{"formula": "gaseous TeHPh", "case": "name: hydrido(phenyl)tellurium", "xc": "G0W0@ωB97X-D3(BJ)//ωB97X-D3(BJ)", "remark": "not checked against measurements", "BE of occupied level 14 (levels counted from the highest, degeneracies grouped) [eV]": 20.3, "BE of occupied level 15 (levels counted from the highest, degeneracies grouped) [eV]": 23.7, "BE of occupied level 16 (levels counted from the highest, degeneracies grouped) [eV]": 26.5}